Computed values

Q: What does DD-r2SCAN give for hydrogen in an interstitial position (H_i) in hafnium oxide (HfO2) (Pca21) (minimum-energy configuration at every charge state) (remark: not checked against measurements)?
A: The lowest principal value of the elastic dipole tensor for q = +1, EF = E_VBM (positive = expansive) is -2.1 eV, the median eigenvalue of Pij for q = +1 and EF = Ev (positive = lattice expansion) is 3.4 eV and the maximum eigenvalue of the elastic dipole tensor Pij for q = +1 and EF = E_VBM (positive = expansive) is 5.3 eV.

Q: What does hybrid DFT (HSE06) give for Rh on Al's site in α-Al2O3 (R-3c) (in its lowest form at each charge) (remark: not checked against measurements)?
A: The P_min (q = 0), lowest principal value of the elastic dipole tensor Pij (P > 0 for expansion) is 8.2 eV, the P2 (q = 0), elastic dipole tensor eigenvalue with P1 ≤ P2 ≤ P3 (positive for expansion) is 8.8 eV and the elastic dipole tensor, max. principal value (q = 0, > 0 for expansion) is 8.8 eV.

Task: estimate the DFT (r2SCAN) result for substitutional antimony on the molybdenum site (Sb_Mo) in C11b MoSi2 (remark: not checked against measurements).
Answer: lowest eigenvalue of the elastic dipole tensor (positive for lattice expansion) 12.9 eV, second-largest principal component of the elastic dipole tensor (positive if the defect expands the lattice) 23.8 eV and maximum eigenvalue of the elastic dipole tensor Pij (positive = expansive) 23.8 eV

Q: What does hybrid DFT (HSE06) give for a complex of the oxygen self-interstitial and substitutional aluminum on the gallium site (O_i–Al_Ga) in indium gallium zinc oxide (InGaZnO4) (P2/m) (ordered cation sublattice, most stable configuration taken separately for each charge state) (remark: the supercell may bias an open shell's anisotropy; not checked against measurements)?
A: The lowest principal value of the elastic dipole tensor for q = +1, EF = E_VBM (positive = expansive) is 3.0 eV, the median eigenvalue of Pij for q = +1 and EF = Ev (positive = lattice expansion) is 5.7 eV and the maximum eigenvalue of the elastic dipole tensor Pij for q = +1 and EF = E_VBM (positive = expansive) is 19.1 eV.

Task: estimate the hybrid DFT (HSE06) result for a complex of substitutional fluorine on the carbon site and substitutional boron on the carbon site (F_C–B_C) in 4H-CSi (P63mc) (minimum-energy configuration at every charge state) (remark: not checked against measurements).
Answer: lowest principal value of the elastic dipole tensor for q = +2, EF = E_VBM (positive = expansive) 4.0 eV, median eigenvalue of Pij for q = +2 and EF = Ev (positive = lattice expansion) 17.1 eV and maximum eigenvalue of the elastic dipole tensor Pij for q = +2 and EF = E_VBM (positive = expansive) 18.9 eV

Q: What does DD-r2SCAN give for a complex of the carbon self-interstitial and a nitrogen substitutional (C_i–N_C) in cubic diamond (C) (minimum-energy configuration at every charge state)?
A: The lowest principal value of the elastic dipole tensor for q = -1, EF = E_VBM (positive = expansive) is 8.7 eV, the median eigenvalue of Pij for q = -1 and EF = Ev (positive = lattice expansion) is 13.3 eV and the maximum eigenvalue of the elastic dipole tensor Pij for q = -1 and EF = E_VBM (positive = expansive) is 66.4 eV.

Q: What does HSEsol give for substitutional silver on the gallium site (Ag_Ga) in gallium nitride (GaN) (minimum-energy configuration at every charge state) (remark: not checked against measurements)?
A: The lowest principal value of the elastic dipole tensor for q = -2, EF = E_VBM (positive = expansive) is 9.9 eV, the median eigenvalue of Pij for q = -2 and EF = Ev (positive = lattice expansion) is 9.9 eV and the maximum eigenvalue of the elastic dipole tensor Pij for q = -2 and EF = E_VBM (positive = expansive) is 16.1 eV.

Task: estimate the DD-r2SCAN result for hydrogen in an interstitial position (H_i) in cuprite Cu2O (minimum-energy configuration at every charge state) (remark: not checked against measurements).
Answer: lowest principal value of the elastic dipole tensor for q = +1, EF = E_VBM (positive = expansive) 2.5 eV, median eigenvalue of Pij for q = +1 and EF = Ev (positive = lattice expansion) 3.9 eV and maximum eigenvalue of the elastic dipole tensor Pij for q = +1 and EF = E_VBM (positive = expansive) 4.4 eV

Task: estimate the DFT (r2SCAN) result for substitutional fluorine on the oxygen site (F_O) in cubic O3Sc2 (minimum-energy configuration at every charge state) (remark: not checked against measurements).
Answer: lowest principal value of the elastic dipole tensor for q = -1, EF = E_VBM (positive = expansive) 5.4 eV, median eigenvalue of Pij for q = -1 and EF = Ev (positive = lattice expansion) 8.1 eV and maximum eigenvalue of the elastic dipole tensor Pij for q = -1 and EF = E_VBM (positive = expansive) 9.6 eV

Task: estimate the DFT (r2SCAN) result for a vacancy of O next to a vacancy of O in HfZrO4 (Pc) (an ordered alloy, in its lowest form at each charge) (remark: not checked against measurements).
Answer: lowest principal value of the elastic dipole tensor for q = -2, EF = E_VBM (positive = expansive) -9.9 eV, median eigenvalue of Pij for q = -2 and EF = Ev (positive = lattice expansion) 5.3 eV and maximum eigenvalue of the elastic dipole tensor Pij for q = -2 and EF = E_VBM (positive = expansive) 6.2 eV

Q: What does DD-r2SCAN give for a complex of oxygen in an interstitial position and substitutional carbon on the nitrogen site (O_i–C_N) in β-N4Si3 (minimum-energy configuration at every charge state) (remark: not checked against measurements)?
A: The lowest principal value of the elastic dipole tensor for q = -1, EF = E_VBM (positive = expansive) is -0.5 eV, the median eigenvalue of Pij for q = -1 and EF = Ev (positive = lattice expansion) is 6.9 eV and the maximum eigenvalue of the elastic dipole tensor Pij for q = -1 and EF = E_VBM (positive = expansive) is 14.5 eV.

Q: What does DD-r2SCAN give for a complex of a gallium vacancy and substitutional tin on the gallium site (V_Ga–Sn_Ga) in monoclinic Ga2O3 (minimum-energy configuration at every charge state) (remark: the supercell may bias an open shell's anisotropy; not checked against measurements)?
A: The P_min (q = 0), lowest principal value of the elastic dipole tensor Pij (P > 0 for expansion) is -4.3 eV, the P2 (q = 0), elastic dipole tensor eigenvalue with P1 ≤ P2 ≤ P3 (positive for expansion) is 2.1 eV and the elastic dipole tensor, max. principal value (q = 0, > 0 for expansion) is 10.6 eV.

Task: estimate the DFT (r2SCAN) result for O on Si's site in diamond cubic Si (Fd-3m) (in its lowest form at each charge).
Answer: lowest principal value of the elastic dipole tensor for q = -1, EF = E_VBM (positive = expansive) -16.3 eV, median eigenvalue of Pij for q = -1 and EF = Ev (positive = lattice expansion) -5.3 eV and maximum eigenvalue of the elastic dipole tensor Pij for q = -1 and EF = E_VBM (positive = expansive) 1.3 eV

Q: What does DFT (r2SCAN) give for an oxygen divacancy (V_O–V_O) in rhombohedral perovskite AlLaO3 (minimum-energy configuration at every charge state) (remark: rough, as the host's stress is far from linear; a doubtful electronic state; not checked against measurements)?
A: The lowest principal value of the elastic dipole tensor for q = +2, EF = E_VBM (positive = expansive) is -3.6 eV, the median eigenvalue of Pij for q = +2 and EF = Ev (positive = lattice expansion) is 0.7 eV and the maximum eigenvalue of the elastic dipole tensor Pij for q = +2 and EF = E_VBM (positive = expansive) is 2.3 eV.

Task: estimate the DD-r2SCAN result for substitutional bismuth on the zirconium site (Bi_Zr) in monoclinic O2Zr (P21/c) (minimum-energy configuration at every charge state) (remark: not checked against measurements).
Answer: lowest principal value of the elastic dipole tensor for q = +1, EF = E_VBM (positive = expansive) -1.4 eV, median eigenvalue of Pij for q = +1 and EF = Ev (positive = lattice expansion) 3.6 eV and maximum eigenvalue of the elastic dipole tensor Pij for q = +1 and EF = E_VBM (positive = expansive) 5.3 eV

Task: estimate the DD-r2SCAN result for Hg on In's site in bixbyite In2O3 (Ia-3) (in its lowest form at each charge) (remark: not checked against measurements).
Answer: lowest principal value of the elastic dipole tensor for q = -1, EF = E_VBM (positive = expansive) 6.6 eV, median eigenvalue of Pij for q = -1 and EF = Ev (positive = lattice expansion) 8.4 eV and maximum eigenvalue of the elastic dipole tensor Pij for q = -1 and EF = E_VBM (positive = expansive) 8.5 eV

Q: What does hybrid DFT (HSE06) give for a complex of hydrogen in an interstitial position and a phosphorus vacancy (H_i–V_P) in gallium phosphide (GaP) (minimum-energy configuration at every charge state) (remark: not checked against measurements)?
A: The P_min (q = 0), lowest principal value of the elastic dipole tensor Pij (P > 0 for expansion) is -12.8 eV, the P2 (q = 0), elastic dipole tensor eigenvalue with P1 ≤ P2 ≤ P3 (positive for expansion) is -9.6 eV and the elastic dipole tensor, max. principal value (q = 0, > 0 for expansion) is 2.3 eV.

Task: estimate the DFT (PBEsol) result for germanium in an interstitial position (Ge_i) in low quartz (O2Si) (minimum-energy geometry along the jump path) (remark: not checked against measurements).
Answer: lowest principal value of the elastic dipole tensor for q = +2, EF = E_VBM (positive = expansive) -0.1 eV, median eigenvalue of Pij for q = +2 and EF = Ev (positive = lattice expansion) 1.0 eV and maximum eigenvalue of the elastic dipole tensor Pij for q = +2 and EF = E_VBM (positive = expansive) 5.9 eV

Q: What does RPBE give for substitutional hafnium on the copper site (Hf_Cu) in khatyrkite (Al2Cu) (remark: not checked against measurements)?
A: The lowest eigenvalue of the elastic dipole tensor (positive for lattice expansion) is 10.9 eV, the second-largest principal component of the elastic dipole tensor (positive if the defect expands the lattice) is 10.9 eV and the maximum eigenvalue of the elastic dipole tensor Pij (positive = expansive) is 14.3 eV.

Task: estimate the DD-r2SCAN result for the oxygen self-interstitial (O_i) in rutile O2Sn (P42/mnm) (minimum-energy configuration at every charge state) (remark: the supercell may bias an open shell's anisotropy; not checked against measurements).
Answer: lowest principal value of the elastic dipole tensor for q = +1, EF = E_VBM (positive = expansive) -3.4 eV, median eigenvalue of Pij for q = +1 and EF = Ev (positive = lattice expansion) 14.8 eV and maximum eigenvalue of the elastic dipole tensor Pij for q = +1 and EF = E_VBM (positive = expansive) 24.8 eV

Q: What does hybrid DFT (HSE06) give for fluorine in an interstitial position (F_i) in zinc-blende GeSi (F-43m) (atomically ordered alloy, minimum-energy site along the migration pathway) (remark: not checked against measurements)?
A: The lowest principal value of the elastic dipole tensor for q = -1, EF = E_VBM (positive = expansive) is 1.4 eV, the median eigenvalue of Pij for q = -1 and EF = Ev (positive = lattice expansion) is 4.1 eV and the maximum eigenvalue of the elastic dipole tensor Pij for q = -1 and EF = E_VBM (positive = expansive) is 4.1 eV.

Q: What does DD-r2SCAN give for substitutional phosphorus on the germanium site (P_Ge) in α-quartz GeO2 (minimum-energy configuration at every charge state) (remark: not checked against measurements)?
A: The lowest principal value of the elastic dipole tensor for q = +1, EF = E_VBM (positive = expansive) is -3.9 eV, the median eigenvalue of Pij for q = +1 and EF = Ev (positive = lattice expansion) is -3.0 eV and the maximum eigenvalue of the elastic dipole tensor Pij for q = +1 and EF = E_VBM (positive = expansive) is -1.3 eV.

Q: What does DFT (PBEsol) give for interstitial O in CuAu-I ordered InGaAs2 (P-4m2) (an ordered alloy, in the lowest form on its migration path) (remark: a rival form or path lies close; not checked against measurements)?
A: The P_min (q = 0), lowest principal value of the elastic dipole tensor Pij (P > 0 for expansion) is 2.3 eV, the P2 (q = 0), elastic dipole tensor eigenvalue with P1 ≤ P2 ≤ P3 (positive for expansion) is 2.4 eV and the elastic dipole tensor, max. principal value (q = 0, > 0 for expansion) is 10.4 eV.

Task: estimate the DD-r2SCAN result for a complex of the nitrogen self-interstitial and substitutional oxygen on the nitrogen site (N_i–O_N) in aluminum nitride (AlN) (minimum-energy configuration at every charge state) (remark: not checked against measurements).
Answer: P_min (q = 0), lowest principal value of the elastic dipole tensor Pij (P > 0 for expansion) 7.2 eV, P2 (q = 0), elastic dipole tensor eigenvalue with P1 ≤ P2 ≤ P3 (positive for expansion) 12.0 eV and elastic dipole tensor, max. principal value (q = 0, > 0 for expansion) 17.6 eV

Q: What does DD-r2SCAN give for a vacancy of O next to a vacancy of Si in HfSiO4 (I41/amd) (in its lowest form at each charge) (remark: the supercell may bias an open shell's anisotropy; not checked against measurements)?
A: The lowest principal value of the elastic dipole tensor for q = -3, EF = E_VBM (positive = expansive) is 9.3 eV, the median eigenvalue of Pij for q = -3 and EF = Ev (positive = lattice expansion) is 10.3 eV and the maximum eigenvalue of the elastic dipole tensor Pij for q = -3 and EF = E_VBM (positive = expansive) is 19.5 eV.

Task: estimate the hybrid DFT (HSE06) result for a complex of hydrogen in an interstitial position and substitutional fluorine on the oxygen site (H_i–F_O) in magnesium oxide (MgO) (minimum-energy configuration at every charge state) (remark: the pair may not be bound; not checked against measurements).
Answer: lowest principal value of the elastic dipole tensor for q = +2, EF = E_VBM (positive = expansive) 5.1 eV, median eigenvalue of Pij for q = +2 and EF = Ev (positive = lattice expansion) 10.4 eV and maximum eigenvalue of the elastic dipole tensor Pij for q = +2 and EF = E_VBM (positive = expansive) 10.6 eV

Task: estimate the hybrid DFT (HSE06) result for interstitial N in wurtzite ZnO (P63mc) (in its lowest form at each charge) (remark: not checked against measurements).
Answer: lowest principal value of the elastic dipole tensor for q = +1, EF = E_VBM (positive = expansive) 12.3 eV, median eigenvalue of Pij for q = +1 and EF = Ev (positive = lattice expansion) 13.0 eV and maximum eigenvalue of the elastic dipole tensor Pij for q = +1 and EF = E_VBM (positive = expansive) 15.8 eV

Q: What does hybrid DFT (HSE06) give for cobalt in an interstitial position (Co_i) in c-BN (minimum-energy geometry along the jump path) (remark: a rival form or path lies close; not checked against measurements)?
A: The P_min (q = 0), lowest principal value of the elastic dipole tensor Pij (P > 0 for expansion) is 17.7 eV, the P2 (q = 0), elastic dipole tensor eigenvalue with P1 ≤ P2 ≤ P3 (positive for expansion) is 51.9 eV and the elastic dipole tensor, max. principal value (q = 0, > 0 for expansion) is 51.9 eV.

Task: estimate the RPBE result for a silicon-vacancy complex (V_Ag–Si_Ag) in Ag (minimum-energy geometry along the jump path) (remark: a rival form or path lies close; the same calculation in PBEsol missed its lab check).
Answer: lowest eigenvalue of the elastic dipole tensor (positive for lattice expansion) -4.7 eV, second-largest principal component of the elastic dipole tensor (positive if the defect expands the lattice) -3.7 eV and maximum eigenvalue of the elastic dipole tensor Pij (positive = expansive) -3.5 eV

Q: What does DFT (r2SCAN) give for a complex of a titanium vacancy and substitutional tantalum on the titanium site (V_Ti–Ta_Ti) in titanium nitride (TiN) (minimum-energy geometry along the jump path) (remark: not checked against measurements)?
A: The lowest eigenvalue of the elastic dipole tensor (positive for lattice expansion) is -1.5 eV, the second-largest principal component of the elastic dipole tensor (positive if the defect expands the lattice) is -1.1 eV and the maximum eigenvalue of the elastic dipole tensor Pij (positive = expansive) is -0.6 eV.

Q: What does hybrid DFT (HSE06) give for an oxygen divacancy (V_O–V_O) in sinoite (N2OSi2) (minimum-energy configuration at every charge state) (remark: not checked against measurements)?
A: The P_min (q = 0), lowest principal value of the elastic dipole tensor Pij (P > 0 for expansion) is -36.8 eV, the P2 (q = 0), elastic dipole tensor eigenvalue with P1 ≤ P2 ≤ P3 (positive for expansion) is -10.4 eV and the elastic dipole tensor, max. principal value (q = 0, > 0 for expansion) is -7.3 eV.

Q: What does hybrid DFT (HSE06) give for a complex of hydrogen in an interstitial position and substitutional magnesium on the titanium site (H_i–Mg_Ti) in anatase O2Ti (I41/amd) (minimum-energy configuration at every charge state) (remark: not checked against measurements)?
A: The lowest principal value of the elastic dipole tensor for q = -1, EF = E_VBM (positive = expansive) is 3.9 eV, the median eigenvalue of Pij for q = -1 and EF = Ev (positive = lattice expansion) is 8.5 eV and the maximum eigenvalue of the elastic dipole tensor Pij for q = -1 and EF = E_VBM (positive = expansive) is 13.1 eV.